First-principles data

LAK on r2SCAN geometries run on amorphous InGaZnO4, In atom (bonded to 4 O and 1 H; to 5 O without the defect; 1.89 Å from the defect) at an O vacancy holding two H (charge +2; as one H on metal and a hydroxyl; the missing O was bonded to 2 In, 1 Ga and 1 Zn; nearest metals In at 2.0 Å, Zn at 2.1 Å, Ga at 2.3 Å, In at 2.8 Å and Zn at 3.2 Å) (remark: such values missed their lab check, which had only other elements; a learned potential made the glass) finished: nuclear quadrupole interaction constant C_Q(¹¹⁵In) = -119 MHz